r2SCAN gives neutral interstitial nitrogen in FeMnScB<sub>2</sub> (I-4m2) (25-atom cell) a mean density of states in a window of roughly ±0.4 eV centred on E<sub>F</sub> of 0.455 states/eV per atom, a spin polarization P close to the Fermi level of -0.94 %, a total spin magnetic moment of the cell of 16.55 μB and a largest atomic spin magnetic moment of 2.086 μB.
HSE06 predicts that the Cd<sub>3</sub>PbS<sub>4</sub> (010) surface (Cm) (4.2 Å film) has a computed smallest valence-to-conduction band gap at the same k-point of 3.310 eV.
r2SCAN+D3(BJ) predicts that the SnPd<sub>2</sub>Ca (100) surface (Pmmn) (11.4 Å film) has a mean density of states in a window of roughly ±0.2 eV centred on E<sub>F</sub> of 0.411 states/eV per atom.
r2SCAN predicts that fluorine substituting for oxygen (site 8 of 9) in Y<sub>2</sub>La<sub>4</sub>O<sub>9</sub> (P1) (1 in 18) has a total spin magnetic moment of the cell of 1 μB and a largest atomic spin magnetic moment of 0.073 μB.
r2SCAN predicts that the ordered Rb<sub>0.2</sub>Na<sub>0.8</sub>I (100) surface (C2/m) (13.4 Å film) has an electron affinity χ of 2.21 eV.
TM gives As substituting for Se (site 2 of 2) in InAlSe2 (Cc) (1 in 16) (remark: doubtful: it includes the strain energy of another functional's geometry) a ΔE<sub>sub</sub> of 1.43 eV.
LDA gives neutral interstitial hydrogen in calcium fluoride (Pnma) (24-atom cell) a computed ε(lowest unoccupied) − ε(highest occupied) of 1.628 eV.
HISS gives the GaIr<sub>2</sub>Ti<sub>8</sub> (100) surface (C2/m) (11.3 Å film) a mean density of states in a window of roughly ±0.2 eV centred on E<sub>F</sub> of 0.476 states/eV per atom.